According to HSE06, Nd3NTe3 (space group Pnma) has an E_f of -1.69 eV/atom.

According to Boltzmann equation in the hybrid HSE06, chalcopyrite SnCdP2 (space group No. 122) has an off-diagonal share of the lattice thermal conductivity at room temperature in an HSE06 BTE calculation of 0.64 %, a max-to-min anisotropy ratio of the phonon thermal conductivity at room temperature from HSE06 BTE calculations of 1.05, a min. principal κL (300 K, BTE, HSE06) of 19.39 W m-1 K-1, a mean ratio of phonon linewidth to phonon frequency at room temperature from the Boltzmann equation with HSE06 force constants of 0.46 % and a HSE06 lattice thermal conductivity κ_lat at room temperature, averaged over x, y and z of 19.7 W m-1 K-1. When it is measured, the thermal conductivity is 14 W/(m K) (chalcopyrite, 300 K).

According to PBEsol, cubic AlTiNi2 (space group No. 225) has a ρ(300 K) for 8 nm × 8 nm wire of 48.4 uOhm cm.

According to HSE06, tetragonal MgAg2GeTe4 (space group No. 121) has a calculated band gap of 0.78 eV.